DFT results

With r²SCAN, we obtain for TaPd2Pt (I-4m2) a real part of the dielectric constant at a wavelength of 633 nm of 15 and an absorptive part ε<sub>2</sub> of the complex permittivity for 633 nm light of 24.
Calculations on cubic AuInGa (F-43m) with r²SCAN yield a real part of the dielectric constant at a wavelength of 633 nm of -0.12 and an absorptive part ε<sub>2</sub> of the complex permittivity for 633 nm light of 31.
Calculations on tetragonal Mg<sub>2</sub>ZrIn<sub>5</sub> (I4/mmm) with r²SCAN yield a real part of the dielectric constant at a wavelength of 633 nm of -12 and an absorptive part ε<sub>2</sub> of the complex permittivity for 633 nm light of 28.
Calculations on tetragonal CaZnIn<sub>5</sub> (P4/mmm) with r²SCAN yield a real part of the dielectric constant at a wavelength of 633 nm of -23 and an absorptive part ε<sub>2</sub> of the complex permittivity for 633 nm light of 18.
Calculations on tetragonal SrY<sub>4</sub>Al<sub>5</sub> (P4/mmm) with r²SCAN yield a real part of the dielectric constant at a wavelength of 633 nm of -2.8 and an absorptive part ε<sub>2</sub> of the complex permittivity for 633 nm light of 27.
With r²SCAN, we obtain for Ba3Ag2In4 (C2/m) a real part of the dielectric constant at a wavelength of 633 nm of -5.9 and an absorptive part ε<sub>2</sub> of the complex permittivity for 633 nm light of 18.
With r²SCAN, we obtain for Ca3Au9Zn2 (Immm) a real part of the dielectric constant at a wavelength of 633 nm of -12 and an absorptive part ε<sub>2</sub> of the complex permittivity for 633 nm light of 14.
Calculations on cubic SrLaMgZn (F-43m) with r²SCAN yield a real part of the dielectric constant at a wavelength of 633 nm of -7.3 and an absorptive part ε<sub>2</sub> of the complex permittivity for 633 nm light of 20.
Calculations on tetragonal LaMgIn<sub>2</sub>Al (I-4m2) with r²SCAN yield a real part of the dielectric constant at a wavelength of 633 nm of 1.6 and an absorptive part ε<sub>2</sub> of the complex permittivity for 633 nm light of 27.
With r²SCAN, we obtain for orthorhombic Ni<sub>2</sub>Cu<sub>3</sub>Zn<sub>3</sub> (Pmmm) a real part of the dielectric constant at a wavelength of 633 nm of -5.2 and an absorptive part ε<sub>2</sub> of the complex permittivity for 633 nm light of 20.
Calculations on Sc5Ir4Sn (P4/mmm) with r²SCAN yield a real part of the dielectric constant at a wavelength of 633 nm of -6.9 and an absorptive part ε<sub>2</sub> of the complex permittivity for 633 nm light of 18.
With r2SCAN+rVV10, we obtain for tetragonal Ag<sub>3</sub>Te<sub>2</sub> (P-42<sub>1</sub>m) a real part of the dielectric constant at a wavelength of 633 nm of 3.8 and an absorptive part ε<sub>2</sub> of the complex permittivity for 633 nm light of 3.3.